Computed values

At the ωB97M-V/SMD//B3LYP-D4 level, the aqueous-phase reaction of HF2⁻ with SiH2(SiH3)-SiH3 (Si cluster model) that breaks the Si-Si bond (1 further explicit water, etchant at 1 mol/L, associative path) (remark: this method missed its lab check; with so few waters the separated reactants lie too high, so the etchant seems too reactive) shows a ΔGRC relative to isolated reactants (T = 25 °C) of 34.0 kJ mol⁻¹, a ΔG‡(TS1) vs. separated reactants (Si–F formation, 25 °C) of 66.0 kJ mol⁻¹, a Gibbs free energy change for forming the intermediate adduct from the separated reactants at 25 °C of 61.8 kJ mol⁻¹, a Gibbs free energy of TS2 (Si–Si cleavage with 2 H transfers) relative to the separated reactants at 25 °C of 109.0 kJ mol⁻¹ and a G_rel of the product complex (25 °C, reference: infinitely separated reactants) of -70.3 kJ mol⁻¹.

At the DLPNO-CCSD(T)/CBS//B3LYP-D4 plus ωB97M-V/SMD solvation level, the reaction in water of the OH⁻ anion with the silicon nitride model compound Si(NH2)3-NH2 to break the Si–N bond (4 further explicit waters, etchant at 1 mol/L, associative path) (remark: this method missed its lab check) shows a ΔGRC relative to isolated reactants (T = 25 °C) of 28.0 kJ mol⁻¹, a ΔG‡(TS1) vs. separated reactants (Si–O formation, 25 °C) of 65.3 kJ mol⁻¹, a relative Gibbs energy of intermediate 1 (adduct, 25 °C, separated reactants = 0) of 38.1 kJ mol⁻¹, a Gibbs free energy of the second intermediate (adduct) relative to the separated reactants at 25 °C of 13.4 kJ mol⁻¹, a ΔG(TS3, Si–N cleavage) vs. separated reactants at 25 °C of 19.2 kJ mol⁻¹ and a G_rel of the product complex (25 °C, reference: infinitely separated reactants) of -47.4 kJ mol⁻¹.

According to LC-ωPBE-D3(BJ)/SMD//B3LYP-D4, the reaction in water of the HF2⁻ anion with the silicon nitride model compound SiF3-NHSiH3 to break the Si–N bond (6 further explicit waters, etchant at 1 mol/L, associative path) (remark: this method missed its lab check) has a ΔGRC relative to isolated reactants (T = 25 °C) of 30.2 kJ mol⁻¹, a relative Gibbs energy of intermediate 1 (adduct, 25 °C, separated reactants = 0) of 2.2 kJ mol⁻¹, a G(TS2, 4 H transfers) − G(separated reactants) at 25 °C of 5.3 kJ mol⁻¹, a Gibbs free energy of the second intermediate (adduct) relative to the separated reactants at 25 °C of 0.9 kJ mol⁻¹, a relative free energy of TS3 (2 H transfers, 25 °C, isolated reactants = 0) of 1.1 kJ mol⁻¹ and a G_rel of the 3rd intermediate (adduct, T = 25 °C, zero at isolated reactants) of -11.9 kJ mol⁻¹.

According to LC-ωPBE-D3(BJ)/SMD//B3LYP-D4, the aqueous scission of the silicon–oxygen bond in Si(OSiH3)2(OH)-OH (a molecular model for SiO2) by H3PO4 in the presence of H3O⁺ (3 further explicit waters, etchant at 1 mol/L, its parts already together, associative path) (remark: this method missed its lab check) has a ΔGRC relative to isolated reactants (T = 25 °C) of 28.6 kJ mol⁻¹, a ΔG‡(TS1) vs. separated reactants (Si–O formation, 25 °C) of 69.2 kJ mol⁻¹, a relative Gibbs energy of intermediate 1 (adduct, 25 °C, separated reactants = 0) of 45.3 kJ mol⁻¹, a Gibbs free energy of the second intermediate (adduct) relative to the separated reactants at 25 °C of 55.5 kJ mol⁻¹, a G(TS2) − G(separated reactants) for the Si–O bond-breaking step at 25 °C of 57.5 kJ mol⁻¹ and a G_rel of the product complex (25 °C, reference: infinitely separated reactants) of 12.5 kJ mol⁻¹.